First-principles data

- trivalent Ge center back-bonded to two Ge atoms and one O atom near the Ge(001)/Al2O3 interface, 0.3 Å into the Ge from interface 2, the lower (001) face of Ge against Al2O3, total charge 0, reaction: Ge-H → H in one of that atom's back bonds: RPBE (remark: one path at one site in one model; the products have a lower arrangement; not checked against measurements) reverse barrier 0.22 eV, ΔE = E_final − E_initial 0.51 eV
- amorphous Si3N4 with 4.3 × 10¹⁴ F/cm² and 4.3 × 10¹⁴ NH/cm², etch step (*N)2(*NH)SiF + H2O(g) → (*N)2SiF(OH)···*NH2 (H2O adding across the Si-N back bond (to *NH)), Si centre, starting bond lengths Si–F 1.59 Å, Si–N 1.69, 1.80 and 1.84 Å, surface area per cell 1.16 nm²: HSE06-D3(BJ)//r2SCAN+rVV10 (remark: r2SCAN+rVV10 missed its lab check on barriers; its edge-sharing tetrahedra may be unusually reactive; one patch of a glass that a learned potential made; one site of one small amorphous model; other bonds change too; the surface is metastable, as it has a lower form) reverse barrier 3.79 eV
- α-cristobalite SiO2(101) with 4.9 single silanols per nm², reaction In-O-H* + InMe3 → In-O-InMe2* + CH4 (next cycle's ligand exchange; following O-H* + InMe3 → O-InMe2* + CH4 and then O-InMe2* + H2O → O-InMe(OH)* + CH4 and then O-InMe(OH)* + H2O → O-In(OH)2* + CH4; the grafted In is bonded to one O and one OH of the surface), 1.63 nm² cell: RPBE//r2SCAN+rVV10 (remark: r2SCAN+rVV10 missed its lab check on barriers; other bonds change too; the reference surface relaxed to a lower form; the starting fragment isn't quite the equation's) reverse activation energy relative to the adsorbed products 2.05 eV
- Si(111) with a full layer of Cl, one on each top Si atom, etch step F(g) → F (on the site's own Si), with none of the surface's bonds parted (the first reaction of F• near the Si-Si back bond of (*Si)3SiCl), A = 1.15 nm² per surface cell: HSE06-D3(BJ)//r2SCAN+rVV10 (remark: this method missed its lab check on barriers; another bond may react more easily; its electronic state is in doubt; semilocal DFT tends to lower or remove radicals' barriers; the etchant has already bound at the start; the saddle covers only part of the step; the saddle may be that of another motion) reverse barrier 0.40 eV
- Ge dangling bond back-bonded to three Ge atoms near the GeO2/Ge(001) interface, 0.9 Å into the Ge from interface 1, total charge 0, reaction: Ge• + H2O → Ge-OH + H: r2SCAN+rVV10 (remark: one path at one site in one model; the bonds that change differ from those named; the released atom ends up bonded, not free; may include a change elsewhere in the stack; not checked against measurements) reverse barrier 0.39 eV
- O dangling bond singly backed by Si near the interface of SiO2 on Si0.5Ge0.5(001) coherently strained to Si, 5.3 Å into the amorphous SiO2 from interface 1, total charge 0, reaction: O-H + H′2 → O-H′ + HH′: HISS (remark: one path at one site in one model; the products have a lower arrangement; the same calculation in HSE06 missed its lab check) reverse barrier 3.10 eV
- Si dangling bond with mixed back-bonding (two O, one Si) near SiO2-covered Si(110), 1.4 Å into the amorphous SiO2 from interface 1, total charge 0, reaction: among the atoms of Si• + H2S, a step that breaks S-H and forms Si-H: r2SCAN+rVV10 (remark: one path at one site in one model; a more direct path may be much lower; the products have a lower arrangement; not checked against measurements) reverse barrier 0.37 eV
- pristine In0.5Ga0.5As(110), etch step *AsH2 + *AsH → *As + AsH3(g) (AsH3 forming from AsH2 and a neighbouring AsH; once the site has reacted with 3 HBr), 1.46 nm² slab model: r2SCAN+rVV10 (remark: not checked against measurements; a higher saddle may lie on the way; the alloy is an ordered stand-in; the initial surface may have a lower form; the product's form varies between like surfaces) reverse activation energy relative to the adsorbed products 0.84 eV
- missing O atom near the interface of SiO2 on a relaxed Si0.25Ge0.75(001) substrate, 1.4 Å into the amorphous SiO2 from interface 1, total charge 0, reaction: Si-Si + H2 → Si-H + H-Si: RPBE (remark: one path at one site in one model; the products have a lower arrangement; not checked against measurements) reverse barrier 1.74 eV
- bare zinc-blende ZnS(110), etch step *SH + *SH → *S + H2S(g) (H2S forming from SH and a neighbouring SH; once the site has reacted with 2 HF), 1.22 nm² cell: RPBE//r2SCAN+rVV10 (remark: not checked against measurements; a higher saddle may lie on the way; a lower path may exist; the initial surface may have a lower form; the saddle covers only a later part of the step; the saddle covers only part of the step; the saddle may be that of another motion) reverse activation energy from the adsorbed products 1.87 eV
- three-coordinate Ge site (all three neighbors Si) close to the interface in SiO2-covered unstrained Si0.75Ge0.25(001), 0.5 Å into the Si0.75Ge0.25 from interface 2, total charge 0, reaction: Ge-H → bare Ge + H in a nearby bond: DFT-r2SCAN (remark: one path at one site in one model; the climb out of an intermediate well exceeds this barrier; more than one step, with one saddle converged; the products have a lower arrangement; the same calculation in HSE06 missed its lab check) reverse barrier 0.29 eV
- Ta(110) + 0.8 F nm⁻² (terrace), etch step *TaF3 + *F → TaF4(g) (the Ta is an adatom, and takes F from the terrace), A = 1.23 nm² per surface cell: r2SCAN+rVV10 (remark: not checked against measurements; a higher saddle may lie on the way) reverse activation energy from the adsorbed products 0.73 eV
- bare monoclinic HfO2(-111), etch step Cl2(g) → Cl (on 1 Hf and 1 O) + Cl (on 1 Hf), with the surface's Hf-O parted (Cl2 breaking its Cl-Cl bond), 1.31 nm² cell: HSE06-D3(BJ)//r2SCAN+rVV10 (remark: not checked against measurements; a higher saddle may lie on the way; the saddle covers only a later part of the step; the saddle covers only part of the step) reverse barrier 0.46 eV
- bare GaN(10-10), reaction MoO2Cl2 → MoO2Cl* + Cl* (dissociative adsorption), 0.99 nm² cell: rev-vdW-DF2//r2SCAN+rVV10 (remark: r2SCAN+rVV10 missed its lab check on barriers; a higher saddle may lie on the way; the saddle covers only a later part of the step; the saddle covers only part of the step; the saddle may be that of another motion) reverse barrier 0.43 eV
- H-terminated Si0.5Ge0.5(100)-(2×1) with one H per dimer atom, reaction Si-H* + SiH3(NiPr2) → Si-SiH3* + HNiPr2 (ligand exchange on a hydrogen-ended surface), lateral cell area of 1.22 nm²: r2SCAN+rVV10 (remark: not checked against measurements; a higher saddle may lie on the way; one random arrangement of the alloy; the by-product is still bonded) reverse activation energy from the adsorbed products 0.48 eV
- NiCl2 (10-14), ligand transfer Cl* + Zn(C2H5)2 → C2H5* + ZnCl(C2H5), which hands C2H5 to a top Ni atom (originally bonded to 5 Cl), A = 1.44 nm² per surface cell: RPBE//r2SCAN+rVV10 (remark: r2SCAN+rVV10 missed its lab check on barriers; a lower path may exist; a spin crossing wasn't calculated; its electronic state is in doubt; the saddle may be that of another motion) reverse activation energy from the adsorbed products 0.38 eV
- O vacancy near the interface of orthorhombic HfO2(100) on amorphous Al2O3, 0.7 Å into the amorphous Al2O3 from interface 1, total charge +1, reaction: H in the O vacancy → the vacancy + H on a nearby anion: HISS (remark: one path at one site in one model; an end point may not be fully relaxed; the path dips below its end; the products have a lower arrangement; not checked against measurements) reverse barrier 0.07 eV, ΔE = E_final − E_initial 3.72 eV
- wurtzite ZnO(0001) fluorinated with 5.6 bridging F nm⁻², etch step *ZnF + *O + HF(g) + H2O(g) → *ZnF-F + *O-H + H2O(g), where F is shared with Zn and Zn (HF splitting its H-F bond over ZnF and O, with H2O as the proton's relay), reactant geometry around one O of the site: r(O-Zn) = 1.94, 2.01, 2.04, 2.05 Å, in-plane cell area 1.08 nm²: rev-vdW-DF2//r2SCAN+rVV10 (remark: not checked against measurements; a barrierless path may exist; a higher saddle may lie on the way; the barrier may be largely the molecule's release from another site; the polar slab has an unscreened field; the saddle covers only a later part of the step; the saddle covers only part of the step) reverse activation energy relative to the adsorbed products 0.62 eV
- bare InAs(111)B surface in its (2×2) phase, reaction In(CH3)3(g) → In(CH3)2* + CH3* (dissociative adsorption) at two atoms of one trimer (bare As and bare As), lateral cell area of 1.92 nm²: ωB97M-V//r2SCAN+rVV10 (remark: r2SCAN+rVV10 missed its lab check on barriers; other bonds change too) reverse barrier 1.16 eV